First-principles data

gas-phase ion-pair formation e⁻ + RhCp(CO)(SMe2) → Rh(CO)(SMe2)⁺ + Cp⁻ + e⁻
functional: PBE0-D3(BJ)//ωB97X-D3(BJ)
remark: not checked against measurements; a ground state's spin is unsure
thermochemical reaction threshold ΔE(0 K): 8.28 eV

amorphous indium-zinc oxide (1:1 In:Zn), Zn atom (bonded to 4 O at 1.90 to 2.01 Å), quenched, defect-free, sample ID 3
functional: LAK on r2SCAN geometries
remark: such values missed their lab check; a learned potential made the glass
C_Q(⁶⁷Zn): -16.0 MHz

free pair of neutral phosphorus and scandium atoms, lowest-energy state found, ratio of the interatomic potential to the unscreened nuclear repulsion
functional: scalar-relativistic r2SCAN
remark: not checked against measurements
φ(r = 1.6 Å): 0.00116
φ(r = 1.8 Å): -0.000431
φ(r = 2 Å): -0.00125

free pair of neutral calcium and indium atoms, lowest-energy state found, μ > 0 for In(δ+) polarity
functional: scalar-relativistic r2SCAN
dipole moment at a separation of 0.25 Å: 1.69 D
dipole moment at a separation of 0.3 Å: 2.20 D
dipole moment at a separation of 0.35 Å: 2.48 D
dipole moment at a separation of 0.4 Å: 3.01 D
dipole moment at a separation of 0.45 Å: -3.34 D
dipole moment at a separation of 0.5 Å: -3.49 D

B-Ta₂O₅, Re_{Ta} center
functional: DD-RSH-CAM
remark: spin-orbit coupling matters here, and is left out; less sure for a partly filled d or f shell; a charge may not be stable
(3-/2-) level relative to the valence band maximum: 5.28 eV
(3-/2-) level's depth below the conduction band minimum: 0.37 eV

gas-phase dissociation AsH(iPr) → AsH + iPr
functional: ωB97M-V//ωB97X-D3(BJ)
remark: not checked against measurements
0 K bond dissociation energy: 2.29 eV

dissociation of WO(OH) into W(OH) and O in the gas phase
functional: CCSD(T)//ωB97X-D3(BJ)
remark: not checked against measurements; a ground state's spin is unsure
0 K bond dissociation energy: 7.66 eV

InGaZnO₄ quenched into the amorphous state at 3 K ps⁻¹, In atom (bonded to 6 O; to 5 O without the defect; 3.26 Å from the defect) at interstitial H (charge -1; as a hydroxyl; nearest metals Zn at 2.4 Å, Ga at 2.5 Å, In at 2.6 Å, In at 2.7 Å and Zn at 3.0 Å)
functional: HSE06 on r2SCAN geometries
remark: such values missed their lab check, which had only other elements; a learned potential made the glass; it may ionize in a larger cell; metals trap two of the electrons, and in HSE06 such forms are almost never as stable as charge +1; includes a lasting rearrangement of the glass; the sign means little, as η is near 1
¹¹⁵In NQCC (C_Q): 125 MHz

gaseous HfCl(NMe2)3, name: chlorotris(dimethylamido)hafnium
functional: ωB97X-D3(BJ)
Hf Hirshfeld charge: 0.65 e
Cl Hirshfeld charge: -0.28 e
Hirshfeld charge on each NMe2 ligand: -0.12 e

one Ar atom on free-standing graphene with a ten-atom hole (two fused rings) whose 8 rim atoms each carry one H
functional: transition-state theory on r2SCAN+rVV10
remark: not checked against measurements; rough, by a factor of ten or more; no tunnelling
base-10 logarithm of the membrane-crossing rate per opening in s⁻¹ from the gas phase at 1 bar and 25 °C: 1.6
log10 of the pre-exponential factor in s⁻¹ for permeation per pore from the gas at 1 bar and 25 °C: 6.2
base-10 logarithm of the membrane-crossing rate per opening in s⁻¹ from the gas phase at 1 bar and 400 °C: 4.4
log10 of the pre-exponential factor in s⁻¹ for permeation per pore from the gas at 1 bar and 400 °C: 6.4

periclase (MgO), Fe_{Mg} center
functional: DD-RSH-CAM
nearest-neighbor Fe-O distance (charge state -1): 2.22 Å
off-centre displacement of the Fe atom at charge -1: 0.00 Å

S-covered Ir(111) at a coverage of 7.9 S atoms/nm², starting from the clean surface, reaction S(g) → S(surface), 0.76 nm^2 surface supercell
functional: r2SCAN+rVV10
remark: this method missed its lab check
average reaction energy from zero to this coverage: -5.02 eV

gas-phase dissociative electron attachment e⁻ + MgCl(SMe) → MgCl + SMe⁻
functional: ωB97M-V//ωB97X-D3(BJ)
remark: not checked against measurements
thermochemical reaction threshold ΔE(0 K): 1.42 eV

α-quartz SiO2 [P3221], C on O's site next to C on Si's site, charge 0, C1 symmetry, local vibrational mode: the highest of 3, shared by the defect's C and C
functional: r²SCAN
remark: its lab check passed, but had no case like this
harmonic vibrational wavenumber: 1622 cm-1
harmonic wavenumber for ¹²C → ¹³C isotopic substitution at both C sites of the defect: 1564 cm-1

glassy AlOF, ligand transfer F* + Sn(acac)2 → acac* + SnF(acac), which hands acac to a top Al atom (originally bonded to 4 F and 2 O), 1.39 nm^2 surface supercell
functional: RPBE//r2SCAN+rVV10
remark: r2SCAN+rVV10 missed its lab check on barriers; a lower path may exist; one site of one small amorphous model; the product has a lower form; the saddle covers only part of the step; the saddle may be that of another motion; the starting site has a lower form
overall barrier including desorption (largest rise from any state to a later one): 2.67 eV

an O vacancy near the interface of amorphous HfO2 on amorphous InGa3Zn2O8, 0.1 Å into the amorphous HfO2 from interface 2, total charge +1, reaction: H in the O vacancy → the vacancy + H on a nearby anion
functional: r²SCAN
remark: one path at one site in one model; not checked against measurements
forward activation energy: 1.43 eV

gas-phase dissociative ionization e⁻ + Hdmae → (CH3)2NCHCH2OH⁺ + H + 2 e⁻, parent molecule: 2-dimethylaminoethanol
functional: ωB97M-V//ωB97X-D3(BJ)
thermochemical reaction threshold ΔE(0 K): 9.19 eV

Ni(tmeda)Cl2 adsorbed on Ni-terminated δ-Ni2Si(100) (axes b < a < c), tmeda: tetramethylethylenediamine
functional: r2SCAN+rVV10//rev-vdW-DF2
remark: the same calculation in rev-vdW-DF2 missed its lab check on binding energies; may be bound too weakly, as this method favours another spin
ΔG_ads (harmonic approximation, 200 °C, 10 Pa): -0.92 eV
ΔG_ads (harmonic approximation, 300 °C, 10 Pa): -0.65 eV
ΔG_ads (harmonic approximation, 400 °C, 10 Pa): -0.37 eV

Sr_Hf–V_O complex at the 180° (100) domain wall in orthorhombic Pca2_1 HfO₂, with the tetragonal pattern reversed and the polar layers in register, charge 0, defect at (0, 0, 0) and (0.25, -0.25, 0.25) of the non-polar parent's cell, 3-fold O site, one defect per 51 Å² of wall, wall moving with oxygen crossing the cation plane
functional: PBEsol on r2SCAN+rVV10 geometries
remark: not checked against measurements
intrinsic domain-wall motion barrier (no defect) for the same wall area: 0.103 eV

c-Si, C_{Si}–Crᵢ pair, charge 0, spin 2, about Cs symmetry, nucleus: C with 3 Si at 1.91 to 1.94 Å and 1 Cr at 2.08 Å, part of the defect, 2.08 Å from the atom with the most spin
functional: DD-PBE0 on HSE06 geometries
Voronoi spin population of the atom: -0.025 electrons

gaseous GaMe(PH3), name: methyl(phosphine)gallium
functional: PBE0-D3(BJ)//ωB97X-D3(BJ)
remark: not checked against measurements
first vertical ionization energy: 7.25 eV
IE_ad: 6.80 eV

gaseous MoCl4(OiPr), name: tetrachloro(isopropoxo)molybdenum
functional: PBE0-D3(BJ)//ωB97X-D3(BJ)
remark: not checked against measurements
first vertical ionization energy: 8.67 eV
vertical first electron affinity: 2.93 eV
adiabatic electron affinity (EA_a): 3.48 eV
anion VDE: 3.79 eV

borosilicate glass with four B to 15 Si (modelled as Si30B8O72), one Ar atom
functional: r2SCAN on r2SCAN+rVV10 geometries
remark: not checked against measurements; the glass is a bond-switching model
activation energy for permeation, from the gas phase to the top of the easiest path through the glass (median of 5 cells): 1.12 eV
median diffusion barrier over 5 cells (highest point on the lowest-barrier path through the glass, relative to the lowest-energy site): 1.19 eV

gaseous Ni(dmamp)2, dmamp: 1-dimethylamino-2-methyl-2-propoxo
functional: r2SCAN-D4//PBE0-D3(BJ)
remark: a ground state's spin is unsure; the program warned about an electronic state
S–T gap (positive when the singlet is lower): 24.3 kJ mol⁻¹

single W adatom on the Ta(110) surface alloy with 25 at.% In in the outermost layer
functional: r2SCAN+rVV10
remark: probably depends on the cell's size; the added element's arrangement is assumed
dTS(ad–Ta), shortest, lowest-barrier hop: 2.36 Å
height above the topmost atom of the clean surface at the saddle point of the lowest-barrier hop: 1.29 Å
Bader charge at the transition state of the lowest-barrier hop: -0.43 e
absolute value of the Hirshfeld-projected spin moment on the adatom, easiest-hop TS: 0.00 μB

In-substituted AlN in the layered hexagonal phase, kept flat, with In at 33.3% cation-site occupancy, film constrained in plane to the (0001) net of the wurtzite phase, equibiaxial strain +1%, alloy modeled by one Al₃₂In₁₆N₄₈ SQS
functional: r2SCAN+rVV10
remark: the same calculation in HSE06 missed its lab check
calculated band gap (counting any defect levels): 2.16 eV

amorphous Ga-Zn oxide (Ga:Zn = 1:1), O atom (bonded to 1 Ga and 2 Zn; 3.99 Å from the defect) at interstitial H (charge -1; as a hydroxyl; nearest metals Ga at 2.5 Å, Ga at 2.5 Å, Zn at 2.5 Å, Zn at 2.6 Å and Zn at 2.8 Å)
functional: r²SCAN
remark: not checked against measurements; a learned potential made the glass; metals trap two of the electrons, and in HSE06 such forms are almost never as stable as charge +1; without the cell's charged background, about 0.2 eV higher per unit of positive charge; with the core hole its sign may differ
O 1s binding energy shift without final-state effects, relative to the O average in the defect-free film: -0.67 eV
initial-state contribution to the O 1s binding energy shift, referenced to the same atom with no defect present: -0.42 eV

zinc blende GaN with Zn on 12.5% of the cation sites and compensating vacancies on 4.17% of the N sites, stress-free, one quasi-random Ga42Zn6N46 cell
functional: r2SCAN+rVV10
remark: not checked against measurements
E − Ewz: 31.7 meV per formula unit

reaction Ir(Me-amd)(CO)2* + H* → Ir(CO)2* + HMe-amd* on Si-terminated IrSi(011) (axes b < a < c), HMe-amd: N,N'-dimethylacetamidine, Me-amd: N,N'-dimethylacetamidinate
functional: optB88-vdW//rev-vdW-DF2
remark: the same calculation in rev-vdW-DF2 missed its lab check
activation barrier from reactants adsorbed at infinite separation: 0.50 eV

fluorine interstitial defect in amorphous In-Ga-Zn oxide of metal composition In:Ga:Zn = 10:1:1, fluoride when the charge is -1, F bridging Zn, In and In at 1.98, 2.22 and 2.54 Å respectively, Fermi level at the CB minimum, chemical potential set by ½F₂
functional: HSE06
remark: a learned potential made the glass; not checked against measurements; one site in one model
formation energy at charge -1: -2.98 eV

TaB2 [P6/mmm], Al migration by the interstitial mechanism
functional: HSE06 on r2SCAN geometries
remark: not checked against measurements; a hybrid on so coarse a k-mesh is unreliable in a metal
migration energy in the (001) plane: 3.28 eV

cubic Al-Sc compound Al₃Sc [No. 221], freestanding 0.72 nm thick membrane with (110) surface orientation, made, 5 atomic layers thick, Al-terminated top and bottom, current in the [11̄0] direction at 300 K
functional: RPBE on rescaled r2SCAN geometries
remark: not checked against measurements
ballistic conductance per unit width G/W: 6.20 G₀/nm
Sharvin conductance per unit cross section GSh/A: 0.657 ×10¹⁵ S/m²
ballistic conductance per unit area relative to bulk: 1.17
bulk-normalized conductivity (CRTA, same τ as bulk): 0.838